Simulation summary

Within r²SCAN, Rb3Ag2F9 (#164) is found to have an electron effective mass for density of states calculations of 5.4 m_e, a conduction-band effective DOS at 300 K of 3.2e+20 cm^-3, an energy separation to the next conduction band of the same spin of 0.24 eV, a hole mass of 6.6 m_e, a valence band DOS mass of 8.3 m_e and a N_V (300 K) of 6e+20 cm^-3.

LuCuO2 (#194) was studied in r²SCAN, where its electron effective mass for density of states calculations equals 0.72 m_e, its conduction-band effective DOS at 300 K equals 1.5e+19 cm^-3, its gap to the next-higher conduction band equals 1.04 eV, its hole mass equals 3.4 m_e, its valence band DOS mass equals 15 m_e and its N_V (300 K) equals 1.4e+21 cm^-3.